First-principles data

MACE-MPA-0 (machine-learned potential) predicts that Oᵢ× in HfGe (Fm3̄m, no. 225) (32-atom cell, Ge-rich growth conditions) has an energy of formation of -2.28 eV.
HSE06 predicts that Cl_Se in Sr₂Mn₂OSe₂F₂ (I4/mmm, no. 139) (1-in-8 replacement) (remark: doubtful) has a total spin moment per cell of 0.000 Bohr magnetons and a largest local magnetic moment (spin contribution) of 4.459 Bohr magnetons.
rev-vdW-DF2 gives Ti_Ta in Ta₂Co (I4/mcm, no. 140) (1-in-16 replacement) (remark: doubtful: it includes the strain energy of another functional's geometry) an energy of substitution of 0.03 eV.
GGA-PBEsol predicts that LuBiO₄ (C2/c, no. 15) has a ΔHf of -2.05 eV atom⁻¹.
HSE06 gives Se_S (site 1 of 3) in La₃CrAlS₇ (P6₃, no. 173) (1-in-14 replacement) (remark: doubtful: it includes the strain energy of another functional's geometry) an energy of substitution of 0.41 eV.
HSE06 predicts that In_Te× (site 1 of 3) in In₃Ga₂Te₅ (C2/m, no. 12) (30-site supercell, all Δμ = 0 relative to the elemental phases) (remark: doubtful: it includes the strain energy of another functional's geometry) has an energy of formation of 0.62 eV.
PET-OMat-S (machine-learned potential) gives Pb5SSe3Te (I4mm) (remark: without LO-TO splitting) a highest-frequency Γ mode without LO–TO splitting of 188 cm⁻¹.
PET-OMAD-S (machine-learned potential) predicts that CdHgSSe (Pmn2₁, no. 31) has an atomic volume of 26.7 Å3/atom.